Computed values

DFT-PBEsol gives an ordered alloy with B substituting for 1 of 4 Al atoms in AlN (P6_3mc) (hexagonal wurtzite, P3m1-symmetric Al3BN4 cell with no net charge, containing pure B (0001) atomic layers, stretched along [0001], free of lateral and shear stress) a true stress at 15% elongation of 49.9 GPa, a true stress at 16% elongation of 49.9 GPa, a true stress at 17.5% elongation of 49.6 GPa and a true stress at 20% elongation of 45.4 GPa.